Calculated properties

When an unsupported 4-cation-layer (001) slab cleaved from ferroelectric o-Hf0.5Zr0.5O2 (Pca21) (clean slab, polar axis along c, alternating Hf/Zr layers, in-plane lattice constants optimized, areas and face polarity labels taken from the as-cut slab) is calculated with PBEsol on r²SCAN+rVV10 geometries (remark: not checked against measurements), the parent bulk phase energy with the monoclinic (P21/c) bulk set to zero is 55.8 meV per cation.
We ran LDA on r²SCAN+rVV10 geometries on a free-standing (001) film of 8 cation layers cut from polar orthorhombic (Pca21) ZrO2 (polar axis c, with 2 H2O taken up on each face per 27 Å² cell, faces named by its polarization as cut) (remark: not checked against measurements) and found that its parent bulk phase energy with the monoclinic (P21/c) bulk set to zero is 40.1 meV per cation.
We ran r²SCAN+rVV10 on an unsupported 5-cation-layer (111) slab cleaved from ferroelectric o-HfO2 (Pca21) (polar axis c, with 1 × (O²⁻ added on the positive face and O²⁻ taken off on the negative face) per 45 Å² cell) (remark: not checked against measurements) and found that its parent bulk phase energy with the monoclinic (P21/c) bulk set to zero is 44.8 meV per cation, its vacuum level on the side the polarization points toward minus that on the opposite side is 0.85 eV and its ionisation potential shift relative to the clean slab (measured from the bulk valence band maximum, averaged over the two faces) is -0.97 eV.